DFT results

With DFT (r2SCAN), we obtain for an O atom (neighbours Ga at 2.00 Å (which has 4 O), In at 2.05 Å (4 O), In at 2.09 Å (6 O); 2.55 Å from the defect) at interstitial H (charge -1; as H on metal; nearest metals Ga at 1.7 Å, Zn at 1.8 Å, Ga at 3.1 Å, In at 3.4 Å and In at 3.5 Å) in amorphous InGaZnO4 of low density (4.75 g/cm³) (remark: not checked against measurements; a learned potential made the glass; usually not the lowest form at this charge; without the cell's charged background, about 0.2 eV higher per unit of positive charge; with the core hole its sign may differ) an initial-state O 1s binding-energy shift (relative to its element's mean in the defect-free film) of -0.22 eV and an initial-state O 1s binding-energy shift (relative to the same atom without the defect) of -0.83 eV.